Computed values

VCu5 in Cmmm, No. 65; DFT (r2SCAN); total magnetic moment per atom 0.45 μB/atom
Co2AgCu3 in P4/mmm; DFT-PBEsol; total magnetic moment per atom 0.55 μB/atom
BaCaMnCoO5 in I4/mmm, No. 139, +2% uniaxial strain along [001], other dimensions held; DFT (r2SCAN); total magnetic moment per atom 0.78 μB/atom
PbMoF6 in I4/m, No. 87; DFT (r2SCAN); total magnetic moment per atom 0.25 μB/atom
Sr2RuZnO6 in I4/m; HISS; total magnetic moment per atom 0.20 μB/atom
FeGaI6 in Cm, No. 8, at 1 GPa; mTASK; total magnetic moment per atom 0.62 μB/atom
Mn2IrCo2PdGa2 in P-4m2, No. 115, +2.4% biaxial strain in the (001) plane, other dimensions held; BEEF-vdW; total magnetic moment per atom 1.15 μB/atom
calcite-type FeBO3, +2% uniaxial strain along [0001]; hybrid DFT (HSE06); total magnetic moment per atom 0.00 μB/atom
Co2Se in Cmcm, No. 63, on the lattice of Co2Te; rev-vdW-DF2; total magnetic moment per atom 0.70 μB/atom
Sr2CaRuO6 in I4/m, -2.4% biaxial strain in the (001) plane; DFT-PBEsol; total magnetic moment per atom 0.20 μB/atom
CoFe3Ni4 in P4/mmm, No. 123, +1.5% shear strain between [100] and [001]; SOGGA; total magnetic moment per atom 1.48 μB/atom
FeCo2Ga4 in I4/mmm, No. 139, -2.4% biaxial strain in the (001) plane; DFT (r2SCAN) (remark: doubtful); total magnetic moment per atom 0.04 μB/atom
Pb2FeBiO6 in Fm-3m, No. 225; DFT-PBEsol; total magnetic moment per atom 0.29 μB/atom
Ta2WMoCo8 in P3m1, No. 156; optB88-vdW; total magnetic moment per atom 0.26 μB/atom
Tb2O3 in P-3m1, No. 164, +1% biaxial strain in the (0001) plane; PBEsol+SOC; total magnetic moment per atom 2.37 μB/atom
MoTlBr6 in Fm-3m, No. 225; r2SCAN-L; total magnetic moment per atom 0.12 μB/atom
CrPt5 in P4/mmm; optB88-vdW; total magnetic moment per atom 0.12 μB/atom
BaCuO2 in P4/nmm; DFT (LDA); total magnetic moment per atom 0.00 μB/atom
Zn2SbMn3O8 in R-3m, No. 166; PBEsol+SOC (remark: not the ground state); total magnetic moment per atom 0.99 μB/atom
Ni5S in P-1, No. 2, on the lattice of Pd5S; mBEEF (remark: doubtful: the cells may differ in a second way, such as a distortion that only some of them made, so their differences needn't come from the stated change); total magnetic moment per atom 0.61 μB/atom
Co8Pt in I4/mmm, No. 139, on the lattice of Co8Ni; r2SCAN+rVV10; total magnetic moment per atom 1.66 μB/atom
Dy2S2Te in I4/mmm, No. 139, on the lattice of Ce2S2Te; hybrid DFT (HSE06); total magnetic moment per atom 2.00 μB/atom
Fe5SbAs3 in Imm2, No. 44, +6.75% shear strain between [001] and [100]; DFT-PBEsol; total magnetic moment per atom 0.76 μB/atom
GdYP2 in R-3m, No. 166, -2.4% biaxial strain in the (0001) plane; DFT-PBEsol; total magnetic moment per atom 1.74 μB/atom
Li2MnZrSe4 in P2/m, spins alternating (100) planes; hybrid DFT (HSE06); total magnetic moment per atom 0.00 μB/atom
HfTiIr2Co2Ga2 in P-4m2, No. 115, on the lattice of HfMnIr2Co2Ga2; HISS; total magnetic moment per atom 0.25 μB/atom
Pd2Co3Pt2Ni in I-4m2, No. 119, +1.5% biaxial strain in the (100) plane; r2SCAN+rVV10; total magnetic moment per atom 1.09 μB/atom
V2Hf2S5Se3 in Pm; rev-vdW-DF2; total magnetic moment per atom 0.17 μB/atom
ZrV2SnSe8 in P-3m1, No. 164, spins ferromagnetic; DFT (LDA); total magnetic moment per atom 0.19 μB/atom
Hf4MnCu in P4/mmm, No. 123, +0.5% uniaxial strain along [100]; DFT (r2SCAN); total magnetic moment per atom 0.38 μB/atom
MnAgCuAl in F-43m, No. 216, -1% biaxial strain in the (001) plane; mBEEF; total magnetic moment per atom 0.99 μB/atom
V2MoO6 in P-31m, on the lattice of Ta2MoO6; DFT (r2SCAN); total magnetic moment per atom 0.44 μB/atom